Calculated properties

[DFT (r2SCAN)] amorphous Ga-Zn oxide (Ga:Zn = 5:1), Ga atom (bonded to 4 O; to 5 O without the defect; 3.30 Å from the defect) at an O vacancy holding one H (charge -1; as H on metal; the missing O was bonded to 2 Ga and 2 Zn; nearest metals Zn at 1.6 Å, Ga at 1.8 Å, Ga at 2.1 Å, Zn at 2.2 Å and Ga at 3.2 Å) (remark: not checked against measurements; a learned potential made the glass; metals trap two of the electrons; without the cell's charged background, about 0.2 eV higher per unit of positive charge; with the core hole its sign may differ): initial-state ΔBE(Ga 1s) vs. the Ga mean in the defect-free film = 0.15 eV, initial-state Ga 1s core-level binding energy shift relative to the same atom in the defect-free structure = 0.06 eV
[DFT (r2SCAN)] amorphous Ga2O3, Ga atom (neighbours O at 1.90, 1.93, 2.04, 2.05, 2.10 and 2.12 Å; nearest metal Ga at 2.87 Å; 2.66 Å from the defect) at interstitial H (charge +1; as a hydroxyl; nearest metals Ga at 2.3 Å, Ga at 2.6 Å, Ga at 2.7 Å, Ga at 2.7 Å and Ga at 2.9 Å) (remark: not checked against measurements; a learned potential made the glass; without the cell's charged background, about 0.2 eV higher per unit of positive charge; with the core hole its sign may differ): initial-state ΔBE(Ga 1s) vs. the Ga mean in the defect-free film = 0.37 eV, initial-state Ga 1s core-level binding energy shift relative to the same atom in the defect-free structure = 0.55 eV
[DFT (r2SCAN)] a-InGaZnO (In:Ga:Zn = 2:3:1), Ga atom (bonded to 5 O; to 4 O without the defect; 2.54 Å from the defect) at interstitial H (charge -1; as a hydroxyl; nearest metals Ga at 2.5 Å, In at 2.6 Å, In at 2.7 Å, In at 3.0 Å and In at 3.2 Å) (remark: not checked against measurements; a learned potential made the glass; it may ionize in a larger cell; metals trap two of the electrons, and in HSE06 such forms are almost never as stable as charge +1; without the cell's charged background, about 0.2 eV higher per unit of positive charge; with the core hole its sign may differ): initial-state ΔBE(Ga 1s) vs. the Ga mean in the defect-free film = -0.13 eV, initial-state Ga 1s core-level binding energy shift relative to the same atom in the defect-free structure = 0.01 eV